Calculated properties

Q: What does PBEsol give for a Rh<sub>4</sub>Ir<sub>5</sub>(001) slab [No. 139] (film thickness 3.8 Å)?
A: The surface formation energy is 3.10 J/m².

Q: What does PBEsol give for Al<sub>12</sub>Cu<sub>4</sub>IrAgPt<sub>2</sub> [No. 8]?
A: The volume is 15.4 Å³/atom.

Task: estimate the r2SCAN+SOC result for ZrZn<sub>2</sub>Ge<sub>2</sub> [No. 63].
Answer: electronic density of states near the Fermi level (within about 0.2 eV) 0.275 states/eV per atom

Task: estimate the LDA result for Ti<sub>8</sub>C<sub>3</sub>N<sub>2</sub> [No. 12].
Answer: electronic density of states near the Fermi level (within about 0.4 eV) 0.484 states/eV per atom

Q: What does PBEsol give for Ga<sub>4</sub>CuRh<sub>3</sub> [No. 123]?
A: The electronic density of states near the Fermi level (within about 0.4 eV) is 0.352 states/eV per atom.

Task: estimate the HSEsol result for a Co<sub>3</sub>Mn(100) slab [No. 139] (film thickness 8.6 Å).
Answer: magnetic moment 2.38 μ_B/atom

Task: estimate the TM result for Sn at the Si position in ordered BeSiP<sub>1.5</sub>As<sub>0.5</sub> [No. 5] (1 out of 16) (remark: doubtful: it includes the strain energy of another functional's geometry).
Answer: substitution energy 0.70 eV

Task: estimate the PBEsol result for ordered TiNb<sub>0.5</sub>Ta<sub>0.5</sub>Co<sub>2</sub>Si<sub>2</sub> [No. 25].
Answer: average distance between Nb and its 12 nearest neighbours 2.690 Å

Task: estimate the r2SCAN result for the (11-20) surface of BaSrPt [P3m1] (8.8 Å film).
Answer: theoretical E<sub>g</sub> 0.00 eV

Q: What does r2SCAN+SOC give for Pt at the Sn position in D019 SnTi<sub>3</sub> [No. 194] (16.7% Pt substitution) (remark: doubtful: the average over energy may be far from the value at the Fermi level itself, and can even change the other way)?
A: The electronic density of states near the Fermi level (within about 0.4 eV) is 1.107 states/eV per atom.

Q: What does rVV10 give for the neutral F_i defect in ordered WVS2.5Se1.5 [P3m1] (36-atom supercell, elemental reference states)?
A: The formation energy E<sub>f</sub> is -1.67 eV.

Q: What does r2SCAN give for a Pd<sub>3</sub>Se<sub>4</sub>(001) slab [No. 12] (film thickness 11.1 Å)?
A: The electronic density of states near the Fermi level (within about 0.2 eV) is 0.535 states/eV per atom.